Simulation summary

adsorbate-free (010) face of NiSi (Miller indices referred to the Pnma cell with b shortest), reaction Hf(NEtMe)4 → Hf(NEtMe)3* + NEtMe* (with further changes of bonds; Hf(NEtMe)4 = tetrakis(ethylmethylamido)hafnium), 2.26 nm² of surface per supercell; optB88-vdW//r2SCAN+rVV10 (remark: r2SCAN+rVV10 missed its lab check on barriers; other bonds change too; the saddle may be that of another motion; the slab has a lower form); activation energy from the adsorbed state 1.20 eV; ETS relative to the separated reactants -1.31 eV